DFT results

compound & symmetry & method & result \\
\hline
Mg5HfIn6 & Immm & DFT-r2SCAN & unscreened plasma energy of the conduction electrons 5.37 eV; lowest unscreened intraband plasma energy over electric-field directions 4.89 eV; lowest plasmon frequency 12.01 eV; −ε$_{1}$/ε$_{2}$ at 633 nm 0.56; α$_{s}$ (opaque sample) 27 %; daylight transmittance of a 10 nm film 15 % \\
Pd$_{6}$CrMo & P4/mmm & DFT-r2SCAN & magnetic moment 0.00 Bohr magnetons per atom \\
Ag3Bi & P63/mmc & DFT-r2SCAN & V/N 20.5 Å³ per atom \\
AgPtPd$_{4}$ & Fddd & DFT-r2SCAN & magnetization 0.19 T; DOS spin polarization at E$_{F}$ -52 % \\
Ag$_{2}$Pt$_{2}$Sr$_{5}$ & Cmce & DFT-r2SCAN & bare plasma frequency ω$_{pl}$ 2.27 eV; root-mean-square Fermi velocity 3.55 ×10⁵ m/s; ρ$_{0}$ × λ 37.9 ×10⁻¹⁶ Ω m²; smallest intraband plasma frequency 2.03 eV; plasma frequency along the direction where it is highest 2.49 eV; ρ × λ (best axis) 33.8 ×10⁻¹⁶ Ω m² \\
Ca$_{2}$Rb$_{3}$Br$_{6}$F & I4/mmm & r2SCAN+rVV10 & first-neighbor distance r(Ca–F) 2.15 Å; first-neighbor distance r(Ca–Br) 2.84 Å; first-neighbor distance r(Rb–Br) 3.32 Å \\
Pt$_{8}$Y$_{3}$Ca & P3m1 & DFT-r2SCAN & average atomic basin volume of calcium from Bader analysis 12.5 Å3; average atomic basin volume of yttrium from Bader analysis 14.8 Å3; average atomic basin volume of platinum from Bader analysis 21.0 Å3 \\
Zn$_{2}$Ca$_{3}$Sb$_{4}$ & C2/m & r2SCAN+rVV10 & mean interband ε″ (800–2500 nm) 17 \\
Co$_{3}$LiNa$_{4}$O$_{8}$ & C2/m & r2SCAN+U & hole effective mass at 3° from the a axis 2.4 m₀; hole effective mass along b 6.9 m₀; hole effective mass at 3 degrees from the direction perpendicular to the ab plane 41 m₀ \\
RhNiMg$_{2}$ & Fm-3m & DFT-r2SCAN & ΔH$_{f}$ -0.32 eV per atom \\
CaIn4Bi2 & P21/c & r2SCAN+rVV10 & Bi quadrupolar coupling constant C$_{Q}$ (absolute value) 520 MHz; maximum bismuth nuclear quadrupole resonance (NQR) frequency 84.9 MHz \\
ZnVZr$_{2}$N & P4/mmm & DFT-r2SCAN & V quadrupolar coupling constant C$_{Q}$ (absolute value) 14.8 MHz; maximum vanadium nuclear quadrupole resonance (NQR) frequency 3.18 MHz; EFG V$_{zz}$ (Zn) -0.70 ×10²¹ V/m²; EFG asymmetry parameter η at the Zn site 0.00; Zn quadrupolar coupling constant C$_{Q}$ (absolute value) 2.06 MHz; maximum zinc nuclear quadrupole resonance (NQR) frequency 0.619 MHz \\
SnAg$_{2}$YS$_{4}$ & P2/m & DFT-r2SCAN & per-atom electron population of the occupied Ag(4d) states 9.8; centroid of the occupied Ag 4d PDOS (E$_{F}$ = 0) -3.72 eV; per-atom electron population of the occupied Y(4d) states 1.8; per-atom electron population of the occupied Sn(5s) states 1.6; centroid of the occupied Sn 5s PDOS (E$_{F}$ = 0) -6.43 eV; per-atom electron population of the occupied Sn(5p) states 1.8 \\
Fe2CoRh & P4/mmm & DFT-r2SCAN & second-order elastic constant C$_{11}$ 276 GPa; second-order elastic constant C$_{12}$ 165 GPa; second-order elastic constant C$_{13}$ 164 GPa; second-order elastic constant C$_{33}$ 288 GPa; second-order elastic constant C$_{44}$ 132 GPa; second-order elastic constant C$_{66}$ 129 GPa \\
URu6P4 & P-6m2 & DFT-r2SCAN & average atomic basin volume of uranium from Bader analysis 18.1 Å3; average atomic basin volume of ruthenium from Bader analysis 14.1 Å3; average atomic basin volume of phosphorus from Bader analysis 12.8 Å3 \\
BiPtPd$_{2}$ & P4/mmm & DFT-r2SCAN & DOS at E$_{F}$ with SOC 0.90 per eV per atom \\
AgPd$_{5}$Y$_{3}$ & P6$_{3}$/mcm & DFT-r2SCAN & C$_{abs}$/V of a small sphere in water (400–700 nm) 22 μm²/μm³; C$_{abs}$/V of a small sphere in water (700–1350 nm) 7.3 μm²/μm³ \\
VTaAlO$_{6}$ & P4$_{2}$nm & r2SCAN+U & Weiss temperature -5.8 K \\
LiNaCsH$_{3}$ & Cmcm & DFT-HSE06 & calculated electronic band gap 3.86 eV \\
Ga$_{3}$Sc$_{3}$Si & Imm2 & DFT-r2SCAN & average Sc Bader charge 1.49 e; average Ga Bader charge -1.11 e; average Si Bader charge -1.14 e \\
Pu$_{3}$CaK$_{2}$O$_{12}$ & C2/m & r2SCAN shifted to the HSE06 gap & n (λ = 589 nm, E at 28° to c) 2.12; refractive index n$_{b}$ at 589 nm 2.30; refractive index at 589 nm in a direction 57° from the a axis 2.33 \\
UAc$_{2}$NaS$_{6}$ & R3 & r2SCAN+rVV10 shifted to the HSE06 gap & ordinary refractive index at 589 nm 2.40; refractive index at 589 nm for light polarized along c 2.36 \\
Rh$_{4}$Ge$_{3}$Sb & Pm & DFT-r2SCAN & unscreened plasma energy of the conduction electrons 3.61 eV; lowest unscreened intraband plasma energy over electric-field directions 1.86 eV; lowest plasmon frequency 19.59 eV; α$_{s}$ (opaque sample) 50 %; daylight transmittance of a 10 nm film 21 %; hyperbolic window width 0.16 eV \\
SnCaAs & P4/nmm & r2SCAN+rVV10 & second-order elastic constant C$_{11}$ 83.9 GPa; second-order elastic constant C$_{12}$ 53.5 GPa; second-order elastic constant C$_{13}$ 14.8 GPa; second-order elastic constant C$_{33}$ 107 GPa; second-order elastic constant C$_{44}$ 22.7 GPa; second-order elastic constant C$_{66}$ 49.8 GPa \\